Simulation summary

r²SCAN on r²SCAN+rVV10 geometries run on 0.5 ML O(3-fold hollow)/Mo(110)-(2×1), surface Mo atom (bonded to 2 O and 10 Mo, and to C of the adsorbate; 1.0 Å below the adsorbate-free surface's top heavy atom) beside reacted GaEt3 (split into C4H10Ga (on O) and C2H5 (on Mo)), areal coverage of 0.89 per square nanometer (remark: other products may be lower) finished: atoms-in-molecules (AIM) charge on Mo in the ground state = 0.70 e, atoms-in-molecules (AIM) charge on Mo with the core vacancy present and its charge counted = 0.24 e